Computed values

formula  symmetry  case  method  remark  result
unsupported (010) nanosheet comprising 6 cationic layers of orthorhombic Pca21-Hf₀.₅Zr₀.₅O₂  -  bare slab strained biaxially to +1.5%, with c as the polar axis and Hf planes alternating with Zr planes  LDA on r2SCAN+rVV10 geometries  not checked against measurements  energy of the corresponding bulk at the same strain with respect to unstrained monoclinic (P21/c) bulk 84.2 meV per cation
reaction cyclo[C(CH3)(SiCl2)CHCHCHCH]* → (MeCp)* + SiCl2* on Si-terminated ZrSi2(021) (axes c < a < b)  -  -  rev-vdW-DF2  not checked against measurements  reaction energy at infinite separation of the adsorbed species -0.54 eV
orthorhombic B4 V1 Y1  Pbam, no. 55  structure optimized with r2SCAN, axes chosen so that b > a > c  r2SCAN + spin-orbit coupling + Boltzmann transport with a constant mean free path  not checked against measurements  three-axis average of the transverse orbital MR at a field-mean free path product of 100 T nm 3.7 %; three-axis average of the transverse orbital MR at a field-mean free path product of 1000 T nm 110 %; longitudinal orbital MR (three-axis average, field × mean free path = 100 T nm) 1.5 %; longitudinal orbital MR (three-axis average, field × mean free path = 1000 T nm) 22 %
GaSb-I  -  Ge at the Sb position, defect charge of -1  HSE  -  radial distance R of the 4 nearest Ga atoms from Ge 2.46 Å; stretching force constant between germanium and each of its 4 nearest gallium atoms 6.3 eV/Å²
AlN(0001), with NH2 on three in four of the top Al atoms and NH3 on the rest  -  surface N atom (bonded to 3 H and Al; donating an H bond to Cl, donating 2 H bonds to N; 0.1 Å below the adsorbate-free surface's top heavy atom) beside reacted HCl (split into Cl (with no bond to the surface) and H (on N)), coverage 1.00 per nm²  PBEsol ΔSCF on r2SCAN+rVV10 geometries  its lab check passed, but had no case like this; the slab has an unscreened polarization field; the slab's own field lowers the top's lines by roughly 0.55 eV against the substrate's; other products may be lower  binding energy E_b of the nitrogen 1s level with respect to the vacuum level of the surface without adsorbates (calibrated to one measured line) 402.88 eV; N 1s binding energy shift relative to the substrate peak 2.04 eV
the gas-phase dissociative electron attachment e⁻ + HfF4(C2H4) → HfF4⁻ + C2H4  -  -  B2GP-PLYP-D3(BJ)//ωB97X-D3(BJ)  not checked against measurements  thermochemical onset at 0 K -0.02 eV
aqueous conversion of [TaO(C3H2O4)(OH)2(H2O)]⁻ (distorted octahedral, singlet, ligand bound by 2 carboxyl O) to [TaO(C3H2O4)(OH)2]⁻ (square pyramidal, singlet, ligand bound by 2 carboxyl O)  -  balanced by liquid water; ligand, in any protonation state: malonate  ωB97M-V/SMD//B3LYP-D4 with no outer waters  not checked against measurements  standard Gibbs energy change at 25 °C 13.4 kJ mol⁻¹
the aqueous conversion of [Ru(OH)4(H2O)2] (octahedral, triplet) to [Ru(OH)4(H2O)] (trigonal bipyramidal, singlet)  -  balanced by liquid water  ωB97M-V/SMD//B3LYP-D4 with 12 explicit outer waters and a learned potential's vibrations  not checked against measurements; unsure by about 10 kJ/mol  standard Gibbs energy change at 25 °C 35.0 kJ mol⁻¹
amorphous InGaZnO4 (cooled at 3 K/ps)  -  O atom (bonded to 1 In and 3 Zn; 2.88 Å from the defect) at an O vacancy holding one H (charge +1; as H on metal; the missing O was bonded to 1 Ga and 3 Zn; nearest metals Ga at 1.8 Å, Zn at 1.9 Å, Zn at 2.9 Å, Zn at 3.1 Å and Ga at 3.3 Å)  HSE06 on r2SCAN geometries  such values missed their lab check; a learned potential made the glass; includes a lasting rearrangement of the glass  ¹⁷O quadrupole coupling constant (C_Q) -0.92 MHz
[ZrCl₂(H₂O)₆]²⁺ complex in water  -  dodecahedral, S = 0  ωB97M-V/SMD//B3LYP-D4 with 12 explicit outer waters  -  total IAO charge on the outer water molecules 0.74 e
AlOF (amorphous)  -  reaction Al(Me2amd)3* → Al vacancy + Al(Me2amd)3(g) (Me2amd = N,N'-dimethylacetamidinate) at a top Al atom (originally bonded to 4 F and 2 O), 1.39 nm² cell of a rebuilt version of the surface  ωB97M-V//r2SCAN+rVV10  not checked against measurements; a state may be metastable; one site of one small amorphous model  E_des of the etch product 3.97 eV
reaction Ru(C2H5)Cp(CO)2* → Ru(C2H5)Cp(CO)* + CO* on Ru(0001)  -  -  optB88-vdW//rev-vdW-DF2  the same calculation in rev-vdW-DF2 missed its lab check  barrier height from the adsorbed reactant to the transition state 0.05 eV; energy of the activated complex relative to the reactant in the gas phase -2.59 eV
zinc-blende GaP  F-43m  vacancy of P, charge -2, spin 1/2, about C2 symmetry, nucleus: P with 4 Ga at 2.36 to 2.39 Å, 6.39 Å from the atom with the most spin, mean of 2 alike  PBEsol on HSE06 geometries  this charge is never the stable one; the isotropic part lacks core polarization; in a test radical the isotropic part was over 25% off the all-electron value  isotropic hfcc a(³¹P) 77.4 MHz; ³¹P anisotropic hyperfine coupling constant b (A∥ = a + 2b) 2.82 MHz
a-SiO₂ slab with 4.1 surface OH per nm²  -  reaction O-H* + MoOF4 → O-MoOF3* + HF at a full inhibitor layer of acetic acid (bound by AcOH + OH* → C2H3O2* + H2O; 3.4 per nm²), A = 1.45 nm², P = 10 Pa  transition-state theory on rev-vdW-DF2//r2SCAN+rVV10  not checked against measurements; one patch of a glass that a learned potential made; the slab has a lower form; with estimated vibrations  log10 of the net turnover frequency in s⁻¹ at 250 °C, neglecting competing reactions -9.8; log10 of the net turnover frequency in s⁻¹ at 400 °C, neglecting competing reactions -7.8; log10 of the net turnover frequency in s⁻¹ at 550 °C, neglecting competing reactions -6.5
a-HfO₂ slab with 6.7 surface OH per nm²  -  (cyclopentadienyl)tris(dimethylamido)zirconium adsorbed, supercell area of 1.19 nm²  transition-state theory on HSE06-D3(BJ)//r2SCAN+rVV10  not checked against measurements; includes a rearrangement of the surface; one patch of a glass that a learned potential made  Arrhenius E_a for molecular desorption at 250 °C 1.63 eV; log10 of the first-order rate constant for molecular desorption in s⁻¹ at 150 °C 2.9; log10 of the first-order rate constant for molecular desorption in s⁻¹ at 250 °C 6.6; log10 of the first-order rate constant for molecular desorption in s⁻¹ at 350 °C 9.2; log10 of the first-order rate constant for molecular desorption in s⁻¹ at 450 °C 11.0
Mo  Im-3m  Al-F pair (Al on Mo's site and F off-centre on a vacant Mo site), 108-site supercell, 1.99 Å apart, on lattice sites 2.73 Å apart, sharing 1 host neighbour, F beside 3 Mo  r²SCAN  -  shortest fluorine-molybdenum distance 2.22 Å; displacement of F from the ideal lattice site 1.12 Å
3C-SiC  -  silicon–carbon divacancy (Va_{Si}–Va_{C}), 3C polytype, charge -1, spin 1/2, about Cs symmetry, nucleus: Si with 4 C at 1.83 to 1.91 Å, 1.83 Å from the atom with the most spin, mean of 2 alike  r2SCAN on HSE06 geometries  -  integrated spin magnetization in the atom's Voronoi volume 0.007 electrons
phosphosilicate glass with one P to eight Si (modelled as Si32P4O74)  -  reaction P-O + H2O → P-OH + H-O of one molecule with one P-O bond, at one 1.58 Å bond picked for a low transition state and for a low product, with the attacked P bonded to 4 O, and the leaving O to 1 P and 1 Si at an angle of 147° to the bond  r2SCAN+rVV10  the glass is a bond-switching model; the highest of 2 saddles; the H passes by way of another atom; a higher saddle may lie on the way  zero-point energy (ZPE) contribution to the transition state energy, referenced to the isolated molecule and the empty glass 0.00 eV
Si(100)-(2×1) with two H per dimer, one on each dimer atom  -  reaction TiBr4 → TiBr3* + Br* (opening one of the surface's Si-Si bonds), supercell area of 1.18 nm²  rev-vdW-DF2//r2SCAN+rVV10  not checked against measurements  adsorbed-product state energy with respect to the isolated reactants 0.46 eV
the reaction AlClI* → AlI* + Cl* on Al/Rh-terminated RhAl(110)  -  -  harmonic transition-state theory on optB88-vdW//rev-vdW-DF2  the same calculation in rev-vdW-DF2 missed its lab check on barriers; a lower path, on which other bonds change too, may exist  log₁₀(k_−1/s⁻¹), reverse step, per site with θ = 1 for each reacting adsorbate, T = 300 °C 9.1
H₃PO₄-mediated hydrolytic B-O cleavage of B(OH)F-OSi(OH)₃ (a cluster representing borosilicate glass) in water  -  3 added explicit waters, c(etchant) = 1 mol/L, along the associative path  B3LYP-D4/C-PCM  this method missed its lab check  Gibbs free energy at 25 °C of the upper point relative to the lower point (points taken from the ωB97M-V barrier) 56.0 kJ mol⁻¹
one K atom on suspended single-layer 1H-WSe₂ with a vacancy cluster of one W plus its six nearest-neighbour Se atoms  -  at the energy maximum along the penetration reaction coordinate  r2SCAN+rVV10  -  magnitude of z relative to the sheet midplane 0.00 Å; electrons lost by K according to Bader charge analysis 0.71 e; μ_K (Hirshfeld) 0.01 μ_B; total spin magnetic moment 1 μ_B; r_min(K–W) 3.28 Å; energy cost of deforming the sheet 0.11 eV
gas-phase dissociative electron attachment e⁻ + TaCl5(NCMe) → TaCl4(NCMe)⁻ + Cl  -  NCMe: acetonitrile  B2GP-PLYP-D3(BJ)//ωB97X-D3(BJ)  not checked against measurements  thermochemical onset at 0 K 2.15 eV
V_O + H near the interface of a-SiO₂ on a-InGaZnO₄  -  6.3 angstroms inside the InGaZnO₄ (amorphous) from interface 2  r²SCAN  one site in one model; an unsure charge correction; a lower structure may be missing; the passivant doesn't stay bonded at the defect; not checked against measurements  ΔE of the passivation reaction with H₂ molecules as reference, E_F = midgap of a-InGaZnO₄ (ΔE < 0 exothermic) -1.40 eV